DFT results

Within r²SCAN, the (10-10) surface of hexagonal MnPtGa [P63/mmc] (ending in half a plane of Mn over PtGa) is found to have a μ_loc (topmost Mn atoms) of 4.10 Bohr magnetons.

Within r²SCAN+U, the (21-30) surface of 2H-BaMnO3 [P6_3/mmc] (outermost layer O, subsurface O, Ba and O) is found to have a μ_loc (topmost Mn atoms) of 2.47 Bohr magnetons.

The (2 0 1) surface of tetragonal TlEuMo2O8 [P4/nnc] (outermost layer O (out of Mo2O2), subsurface Tl (out of TlEu), O, half a plane of Mo2O2, O, O, Eu (out of TlEu), O, O, O, Mo2O (out of Mo2O2) and O) was studied in r²SCAN, where its μ_loc (topmost Eu atoms) equals 5.99 Bohr magnetons.

Within r²SCAN, the (1 0 -1) surface of monoclinic Sr2YRhO6 [P2_1/c] (outermost layer O, subsurface O and O) is found to have a μ_loc (topmost Rh atoms) of 0.83 Bohr magnetons.

The (210) surface of CaCr2Al10 [P4/nmm] (ending in Al (out of 4 Al) over Cr (out of CrAl), Al (out of CrAl), 3 Al (out of 4 Al) and 2 Al) was studied in r²SCAN, where its μ_loc (topmost Cr atoms) equals 3.29 Bohr magnetons.

The (0 1 0) surface of orthorhombic Sr4Cu3Mn2O4S4 [Ibam] (outermost layer half a plane of Cu2O2, subsurface Sr2MnS2, CuO2, Sr2MnS2, Cu2O2 and Sr2MnS2) was studied in r²SCAN, where its μ_loc (topmost Mn atoms) equals 3.47 Bohr magnetons.

Within r²SCAN, the (0 1 0) surface of orthorhombic HfFe2Si2 [Pbcm] (outermost layer Fe, subsurface Si) is found to have a μ_loc (topmost Fe atoms) of 2.35 Bohr magnetons.

Within r²SCAN, the (100) surface of UReC2 [Pnma] (ending in URe over C) is found to have a μ_loc (topmost U atoms) of 1.83 Bohr magnetons.